Crystal, System, Theory, Remark, "Energy of reactive adsorption from the gas phase, negative for exothermic adsorption [eV]"
XeF2 adsorbed on α-cristobalite SiO2(101) with 4.9 Si-CH3 per nm², "coverage 0.61 per nm², reacted: split into XeCH3F (with CH3 from the surface, unbound) and F (on Si), 1 Xe-F bond opened", ωB97M-V//r²SCAN+rVV10, not checked against measurements; other products may be lower, -2.13
"GeCl4 adsorbed on Si(100)-(2×1), with one H on each dimer atom", "coverage 0.85 per nm², reacted: split into GeCl3 (on Si) and Cl (on Si), 1 Ge-Cl bond opened", r²SCAN+rVV10, not checked against measurements; other products may be lower, -0.79